Simulation summary

crystal & space group & case & theory & result \\
\hline
TaAl$_2$LiN$_4$ & Pmn2$_1$ & - & r2SCAN & largest coupling of a longitudinal thickness vibration 8.8 %; largest longitudinal piezoelectric strain coefficient 9.4 pC/N; largest longitudinal piezoelectric stress coefficient 1.37 C/m²; largest transverse coefficient e31,f of a clamped film 0.95 C/m²; largest longitudinal piezoelectric voltage coefficient 85.9 mV m/N; largest harvesting figure e31,f²/ε 8.8 GPa \\
Ga$_2$TeSe$_2$ & Pmmn & - & HSE06+D3 & magnetic moment 0.00 μB/atom \\
Li2BiSbS4 & R-3m & - & r²SCAN+rVV10 & magnetic moment 0.00 μB/atom \\
BeScTiBO6 & R3 & temperature: 300, grain: 20 & Boltzmann equation in PET-MAD, on a structure that the potential relaxed and DFT didn't & mean lattice thermal conductivity in grains of 20 nm at 300 K by the Boltzmann equation in a learned potential 4.66 W/(m K) \\
IrCuO$_2$ & R-3m & - & r2SCAN & bulk modulus 197 GPa \\
Zn2BiSb3 & P21/c & - & HSE06 & theoretical least direct gap 0.76 eV \\
(210) Ga$_2$BeO$_4$ surface & Pnma & - & r2SCAN & ionization potential 6.45 eV \\
CaBe2P2 & P-3m1 & - & TASK & theoretical excess of the least direct gap over the band gap in TASK 0.93 eV \\